Calculated properties

| Formula | Symmetry | Case | Theory | Remark | Result |
|---|---|---|---|---|---|
| HfAuGa | P-6m2 | +1.5% biaxial strain in the (0001) plane | vdW-DF-C09 | - | DOS near EF (about ±0.2 eV) 0.452 states/eV per atom; energy difference ΔE with respect to the unstrained lattice 7.599 meV/atom; mean in-plane stress (negative in compression) 4.370 GPa |
| bcc beryllium | - | - | r2SCAN meta-GGA | doubtful | DOS near EF (about ±0.2 eV) 0.119 states/eV per atom |
| TaWNi6 | P-6m2 | -2.4% biaxial strain in the (0001) plane, other dimensions held | r2SCAN meta-GGA | - | DOS near EF (about ±0.2 eV) 0.467 states/eV per atom; energy difference ΔE with respect to the unstrained lattice 28.93 meV/atom; mean in-plane stress (negative in compression) -17.20 GPa |
| CuAl | R-3m, no. 166 | -1% (0001) biaxial strain | GGA-PBEsol | - | DOS near EF (about ±0.2 eV) 0.323 states/eV per atom; average Fermi velocity 9.132 10⁵ m/s; energy difference ΔE with respect to the unstrained lattice 2.164 meV/atom; mean in-plane stress (negative in compression) -2.587 GPa |